{"formula": "Zr13Hg6N8", "sg": "P-3m1", "xc": "r2SCAN", "ΔH_f [eV per atom]": -1.25}
{"formula": "Sc4AsS4", "sg": "I4/m", "xc": "r2SCAN+rVV10", "ΔH_f [eV per atom]": -2.03}
{"formula": "KPtIn", "sg": "P2_1/c", "xc": "r2SCAN+rVV10", "ΔH_f [eV per atom]": -0.29}
{"formula": "Mn15Si17O48", "sg": "P1", "xc": "r2SCAN+U", "ΔH_f [eV per atom]": -2.68}